{"compound": "C₁₀H₁₀Br₂Cu₂N₂", "space_group": "P1̄", "method": "r2SCAN+rVV10", "valence-band hole effective mass at an angle of 2° to c [m_0]": 2.7}
{"compound": "ScRh₄CuGa₂", "space_group": "P4/mmm", "method": "DFT-r2SCAN", "ρλ along the worst axis [×10⁻¹⁶ Ω m²]": 18.9}